First-principles data

tetragonal K2MgH4(001)/cubic RbF(100) interface; r²SCAN+rVV10; interface separation energy: 0.451 J/m²; smallest cross-interface atomic separation: 2.74 Å; interface dipole Δ: 0.525 eV
hexagonal YGa2(11-20)/tetragonal Ba2SnO4(001) interface; r²SCAN+rVV10 (remark: this method failed a lab check: work of separation); interface separation energy: 0.907 J/m²
InGaP (In fraction 0.6875)/In0.3125Al0.625Ga0.0625As0.9375P0.0625 heterojunction on InP(001); HSE06+SOC; conduction band discontinuity ΔEc (positive if higher in In0.3125Al0.625Ga0.0625As0.9375P0.0625): 0.348 eV; valence band discontinuity ΔEv (positive if higher in In0.6875Ga0.3125P): -0.0574 eV; theoretical band gap of In0.6875Ga0.3125P: 1.33 eV; theoretical band gap of In0.3125Al0.625Ga0.0625As0.9375P0.0625: 1.62 eV
Re(0001) coating on baddeleyite-type ZrO2(001); r²SCAN+rVV10 (remark: this method failed a lab check: a work of adhesion's change between two substrates); work of interfacial separation per unit area: 1.87 J/m²; interfacial work of adhesion (bounded above by 2γ of the metal): 1.87 J/m²; contact angle: 115 degrees